DFT results

Calculations on Am3 Fe1 O6 (Cmc2₁) with r²SCAN+U yield a conduction-band effective mass of 11.00 m_0.
With r²SCAN+rVV10, we obtain for H2TeCl6 (C2/c) a conduction-band effective mass of 4.60 m_0.
With r²SCAN+rVV10, we obtain for Ge1 Lu1 Rb1 Se3 (P2₁/m) a conduction-band effective mass of 0.41 m_0.
Calculations on Fe3 Li2 O8 V1 (R-3m) with r²SCAN+U yield a conduction-band effective mass of 8.10 m_0.
With r²SCAN+rVV10, we obtain for C₃₀H₃₀CoF₆N₆O₂ (P-1) a conduction-band effective mass of 38.00 m_0.
With r²SCAN, we obtain for CaY2F8 (C2/m) a conduction-band effective mass of 1.10 m_0.
With r²SCAN+rVV10, we obtain for BaMg2ZnSe4 (Cmcm) a conduction-band effective mass of 0.58 m_0.
With r²SCAN+U, we obtain for BaCoCm2O5 (Immm) a conduction-band effective mass of 0.94 m_0.
With r²SCAN+rVV10, we obtain for In1 Te1 (P6₃/mmc) a conduction-band effective mass of 0.28 m_0. Experiment gives In1 Te1 (tetragonal, I4/mcm) an electron mass of 0.09 m_e.
Calculations on Bi4 Se7 Sn1 (P-3m1) with r²SCAN+rVV10 yield a conduction-band effective mass of 0.22 m_0.
Calculations on CsNO2 (P3121) with r²SCAN yield a conduction-band effective mass of 7.10 m_0.
Calculations on Cu1 In1 S4 Si1 (I-4) with r²SCAN yield a conduction-band effective mass of 0.31 m_0.